According to SevenNet-0 (machine-learned potential), hexagonal CsRbLa₂O₄ (P6̄m2, no. 187) (+3% (0001) biaxial strain) has an elastic strain energy of 18.50 meV/atom and an average in-plane stress (tensile positive) of 4.617 GPa.
At the GGA-PBEsol level, tetragonal Sr₂GeO₄ (I4/mmm, no. 139) ((001) biaxial strain, ε∥ = +1.5%, ε⊥ = 0) shows an elastic strain energy of 4.518 meV/atom and an average in-plane stress (tensile positive) of 3.928 GPa.
According to r2SCAN+D3(BJ), Hg2Te2Se3S (Cm) (+0.75% biaxial strain in the (001) plane) has an elastic strain energy of 0.977 meV/atom and an average in-plane stress (tensile positive) of 0.765 GPa.
At the PET-OMAD-S (machine-learned potential) level, tetragonal MgZnO₂ (P4/mmm, no. 123) ([110] axis strained uniaxially by +0.5%) shows an elastic strain energy of 0.142 meV/atom and a tension-positive uniaxial stress of 0.946 GPa.
At the GGA-PBEsol level, InGaAl2P4 (Amm2) (+1% biaxial strain in the (001) plane, other dimensions held) shows an elastic strain energy of 2.212 meV/atom and an average in-plane stress (tensile positive) of 1.743 GPa.
At the LDA level, trigonal ScGa₂AlN₄ (P3m1, no. 156) (-4.5% (0001) biaxial strain) shows an elastic strain energy of 59.88 meV/atom and an average in-plane stress (tensile positive) of -19.55 GPa.
At the EAM (force field) level, L12 TaCo₃ (Pm3̄m, no. 221) (+0.75% (001) biaxial strain) shows an elastic strain energy of 0.964 meV/atom and an average in-plane stress (tensile positive) of 1.644 GPa.
According to GGA-PBEsol, orthorhombic RbBeCl₃ (Cmc2₁, no. 36) (uniaxially strained by +2.4% along [001], zero transverse strain) has an elastic strain energy of 1.654 meV/atom and a tension-positive uniaxial stress of 0.786 GPa.
At the SevenNet-0 (machine-learned potential) level, tetragonal MgAl₂GeN₄ (I4̄2m, no. 121) (+1.5% (100) biaxial strain) shows an elastic strain energy of 3.397 meV/atom and an average in-plane stress (tensile positive) of 3.170 GPa.
At the GGA-PBEsol level, orthorhombic LaGaO3 (Pnma) (+0.75% biaxial strain in the (001) plane) shows an elastic strain energy of 1.046 meV/atom and an average in-plane stress (tensile positive) of 1.864 GPa.
At the r²SCAN level, orthorhombic Rb₄Li₂BiSb (Amm2, no. 38) ([001] axis strained uniaxially by -3%) shows an elastic strain energy of 1.922 meV/atom and a tension-positive uniaxial stress of -0.497 GPa.
At the LDA level, tetragonal GeS₂ (I4̄2d, no. 122) (-1.5% (001) biaxial strain) (remark: doubtful: it relaxed to a cell whose proportions differ from the given one's by over 8%) shows an elastic strain energy of 0.473 meV/atom and an average in-plane stress (tensile positive) of -0.256 GPa.
According to PET-OMat-S (machine-learned potential), tetragonal Zr₃GeO₈ (I4̄2m, no. 121) (+0.75% shear, axes [001] and [110]) has an elastic strain energy of 0.065 meV/atom and a shear stress component of 0.213 GPa.
At the r²SCAN level, trigonal SrRu₂O₆ (P3̄1m, no. 162) ((0001) biaxial strain, ε∥ = -4.5%, ε⊥ = 0) shows an elastic strain energy of 65.11 meV/atom and an average in-plane stress (tensile positive) of -18.23 GPa.
At the r²SCAN level, trigonal Hg₃Zn₅S₅Se₃ (P3m1, no. 156) (+2.4% (0001) biaxial strain) shows an elastic strain energy of 8.608 meV/atom and an average in-plane stress (tensile positive) of 2.430 GPa.
According to PET-MAD-S 1.6 (machine-learned potential), kotulskite (PdTe) (P6₃/mmc, no. 194) (-2.4% (101̄0) biaxial strain) has an elastic strain energy of 7.786 meV/atom and an average in-plane stress (tensile positive) of -2.385 GPa.